Calculated properties

crystal & system & method & r$_{min}$(V–O), charge state q = +2 [Å] & V displacement from the ideal lattice site, charge state +2 [Å] & r$_{min}$(V–O), charge state q = +1 [Å] & V displacement from the ideal lattice site, charge state +1 [Å] & r$_{min}$(V–O), charge state q = 0 [Å] & V displacement from the ideal lattice site, charge state 0 [Å] \\
\hline
rhombohedral lanthanum aluminum oxide & vanadium-on-aluminum substitution & DD-RSH-CAM & 1.85 & 0.00 & 1.86 & 0.00 & 1.97 & 0.00 \\